DFT results

At the r²SCAN+rVV10, from the elastic constants level, Bi₃Se₂S₂ in No. 12 shows a longitudinal sound velocity vl (polycrystalline average) of 2.64 km/s, a polycrystalline transverse sound velocity of 1.03 km/s and a Debye temperature θD calculated from elastic constants of 108 K.
At the r²SCAN+rVV10, from the elastic constants level, trititanium pentaoxide in No. 12 shows a longitudinal sound velocity vl (polycrystalline average) of 8.29 km/s, a polycrystalline transverse sound velocity of 4.38 km/s and a Debye temperature θD calculated from elastic constants of 651 K.